## RuB (ruthenium monoboride) (I41md), (110) face, 9.0 Å thick layer
rev-vdW-DF2 results
WF: 4.58 eV

## Mg2CuAs2O8 (P-1)
mTASK results
maximum local spin moment: 0.698 μ_B

## TiPt4Se10 (P-3m1), neutral Va_{Pt} (site 1 of 2), 45-atom cell, μi = μi(pure element)
DFT-r2SCAN results
remark: doubtful: it includes the strain energy of another functional's geometry
energy of formation: 3.39 eV

## TaNbWMo, (110) thin film, ~9 Å thick
DFT-r2SCAN results
density of states N(E) averaged over approximately EF ± 0.2 eV: 0.811 states/eV per atom

## A15 Nb3Au, Zr_{Au}, dopant: Zr, 12.5%
DFT-HSE06 results
density of states N(E) averaged over approximately EF ± 0.4 eV: 0.918 states/eV per atom

## PdAu3Sn6 (P3m1), (11-20) surface, 9.0 Å film
DFT-PBEsol results
WF: 4.45 eV

## brownmillerite-type dicalcium aluminate, As_{O} (site 1 of 3), dopant: As, 5%
DD-RSH-CAM results
calculated energy gap between occupied and unoccupied states: 3.083 eV
M_tot per cell: 1 μ_B
maximum local spin moment: 0.426 μ_B

## Sc6RuSe2 (P-62m)
DFT-PBEsol results
atomic volume: 19.3 A^3/atom

## HfTa2Nb2, (0001) thin film, ~10 Å thick, indexed on the ordered crystal's axes
DFT-PBEsol results
WF: 4.09 eV

## PbBiPO5 (P-1), Ge_{P}, 1 in every 6 substituted
DFT-r2SCAN results
M_tot per cell: 1 μ_B
maximum local spin moment: 0.186 μ_B

## W5Mo3 (R32), (10-10) surface, 6.1 Å film
DFT-HSE06 results
density of states N(E) averaged over approximately EF ± 0.2 eV: 0.699 states/eV per atom

## CaZnO2 (P3121), Ag_{Zn}, 1 in every 9 substituted
DFT-r2SCAN results
unit-cell edge length a: 5.500 Å
c-axis length: 6.428 Å
average bond length at the dopant site (4 nearest neighbors): 2.197 Å
per-atom volume change ΔV/V0: 0.529 %

## α-CV2
DFT-HSE06 results
density of states N(E) averaged over approximately EF ± 0.4 eV: 0.361 states/eV per atom

## Cu3NbS3Se (R3m), As_{Se}, 1 in every 4 substituted
DFT (LDA) results
remark: doubtful: it includes the strain energy of another functional's geometry
substitution energy: 1.82 eV

## InGaZnO4 (R3m), Nb substituting for Zn, 1 in 4
PBE0 results
remark: doubtful: the moment doesn't fit the electron count, so bands are partly filled on this k-mesh
calculated maximum gap around the Fermi energy: 2.651 eV
calculated energy gap between occupied and unoccupied states: 0.000 eV
M_tot per cell: 2.25 μ_B
maximum local spin moment: 1.515 μ_B
experimental value: undoped InGaZnO4 (phase not stated): band gap = 3.4 eV

## Co8Ga (I4/mmm)
DFT-PBEsol results
lowest zone-center optical phonon frequency (negative if imaginary): 151.1 cm^-1

## HfZrS3Se (C2/m)
MGGAC results
remark: doubtful
electron effective mass m*: 0.64 m_0

## Hf3Rh2In3 (P31m), Sn_{In}, 1 in every 18 substituted
r2SCAN+SOC results
density of states N(E) averaged over approximately EF ± 0.4 eV: 0.407 states/eV per atom

## (110) TiIrZn2 surface (F-43m), 12.9 Å thick layer
DFT-PBEsol results
remark: doubtful: the cells may differ in a second way, such as a distortion that only some of them made, so their differences needn't come from the stated change
WF: 4.38 eV

## NiAs-type titanium monoselenide, Fe_{Ti}, 1 in every 18 substituted
DFT-r2SCAN results
remark: doubtful: the cells may be in different spin or electronic states, so their differences needn't come from the stated change
substitution energy: 1.13 eV

## MgScNiCu (F-43m), Zr substituting for Sc, 1 in 8
DFT-r2SCAN results
unit-cell edge length a: 6.262 Å
average bond length at the dopant site (8 nearest neighbors): 2.694 Å
per-atom volume change ΔV/V0: 0.133 %

## (110) Li4UO5 surface (I4/m), 4.7 Å thick layer
r2SCAN+SOC results
calculated band gap: 2.05 eV

## BeZn2Hg2Te5 (Pm)
DFT-r2SCAN results
photon energy at which the absorption coefficient reaches 10 μm⁻¹: 2.061 eV
reflectance at 589 nm: 33.64 %
optical constant n at 589 nm: 3.681
optical constant n at 193 nm: 1.593
extinction coefficient k at 193 nm: 2.350

## TiFe2Ir (F-43m), Ag_{Ir}, 1 in every 8 substituted
SevenNet-l3i5 (machine-learned potential) results
substitution energy: 2.11 eV

## Cr23C6 (Fm-3m), Mo_{Cr} (3-fold site), 1 in every 23 substituted
DFT-r2SCAN results
substitution energy: 0.55 eV

## Cd4As3P5 (P1)
DFT-HSE06 results
mean separation ⟨d⟩ between arsenic and its 2 closest neighbors: 2.304 Å

## Cs2K2ZnBiSb (R3m)
DFT-PBEsol results
compression modulus: 11 GPa

## CoPt2Ni, (100) thin film, approximately 9 Å in thickness, {110}-oriented in the parent tetragonal frame, palladium in place of the outermost platinum
DFT-PBEsol results
density of states N(E) averaged over approximately EF ± 0.2 eV: 1.411 states/eV per atom
spin polarisation near the Fermi level: -61.75 %
maximum local spin moment: 2.102 μ_B

## YRh2As2 (P4/nmm), neutral Va_{Y}, 30-atom cell, μi = μi(pure element)
PET-OMAD-S (machine-learned potential) results
energy of formation: 3.83 eV

## La5Pt2Sn (Fmmm), Y substituting for La (3-fold site), 1 in 20
DFT-PBEsol results
substitution energy: -0.09 eV

## Tl5Br4I (C2/m)
DFT-r2SCAN results
remark: doubtful
electron effective mass m*: 0.32 m_0

## Fe2Co (P-3m1)
MEAM (force field) results
atomic volume: 11.6 A^3/atom